Simulation summary

The (0001) surface of LaMgPd2Ge2 [P-3m1] (ending in half a plane of La over Ge) was studied in DFT-r2SCAN, where its isotropic part of the surface stress tensor (positive for tension) equals 0.1 N/m.
The (101) surface of SrN2 [I4/mmm] (ending in half a plane of Sr over N) was studied in DFT-r2SCAN, where its isotropic part of the surface stress tensor (positive for tension) equals -0.1 N/m.